Calculated properties

Formula  Space group  System  Method  Remark  Result
BaMnZnF6  P312  neutral F vacancy, 27-atom cell  DFT-r2SCAN  -  total spin magnetic moment of the cell 14 μ_B; maximum atom-resolved spin moment 4.611 μ_B
Na2MgH4S2O8  P-1  arsenic dopant on an oxygen site (As_O) (site 4 of 4), on 1 of 16 sublattice sites  DFT (LDA)  -  total spin magnetic moment of the cell 1 μ_B; maximum atom-resolved spin moment 0.504 μ_B
4H-Ge  P63/mmc  W substituting for Ge (site 2 of 2), 1 in 32  r2SCAN+rVV10  -  total spin magnetic moment of the cell 2 μ_B; maximum atom-resolved spin moment 1.284 μ_B
Ta2VO6  P42/mnm  titanium dopant on a tantalum site (Ti_Ta), on 1 of 8 sublattice sites  r2SCAN+D3(BJ)  not the ground state  total spin magnetic moment of the cell 11 μ_B; maximum atom-resolved spin moment 2.049 μ_B
FrCuCl3  C2/c  neutral copper-site vacancy (V_Cu), 30 atoms per supercell  r2SCAN+D3(BJ)  -  total spin magnetic moment of the cell 7 μ_B; maximum atom-resolved spin moment 0.805 μ_B
Na2Li2RuO4  C2/m  lead dopant on a lithium site (Pb_Li), on 1 of 6 sublattice sites  optPBE-vdW  not the ground state; doubtful: the moment doesn't fit the electron count, so bands are partly filled on this k-mesh  total spin magnetic moment of the cell 3.548 μ_B; maximum atom-resolved spin moment 1.084 μ_B
scheelite-type zirconium germanate  -  phosphorus dopant on a germanium site (P_Ge), on 1 of 10 sublattice sites  rVV10  -  total spin magnetic moment of the cell 0.996 μ_B; maximum atom-resolved spin moment 0.255 μ_B
alpha-quartz germanium dioxide  P3121  cadmium dopant on a germanium site (Cd_Ge), Cd doping level: 16.7%  DFT (LDA)  -  total spin magnetic moment of the cell 2 μ_B; maximum atom-resolved spin moment 0.548 μ_B
ordered Cd0.6Zn0.4S0.4Te0.6  Cm  neutral interstitial hydrogen (H_i), 30 atoms per supercell  mBEEF  doubtful: the moment doesn't fit the electron count, so bands are partly filled on this k-mesh  total spin magnetic moment of the cell 0.779 μ_B; maximum atom-resolved spin moment 0.180 μ_B
rock-salt CaO  Fm-3m  Ge substituting for O, 1 in 27  rev-vdW-DF2  -  total spin magnetic moment of the cell 1.999 μ_B; maximum atom-resolved spin moment 0.680 μ_B
GaSb (gallium antimonide)  -  silver dopant on a gallium site (Ag_Ga), Ag doping level: 3.7%  DFT-r2SCAN  doubtful: the moment doesn't fit the electron count, so bands are partly filled on this k-mesh  total spin magnetic moment of the cell 0.750 μ_B; maximum atom-resolved spin moment 0.059 μ_B
Cs6Na3Ir3O2Cl16  P1  middle pair  DFT-PBEsol  -  total spin magnetic moment of the cell 2 μ_B; maximum atom-resolved spin moment 0.421 μ_B; pair interaction energy E_int (negative values indicate attraction) -0.040 eV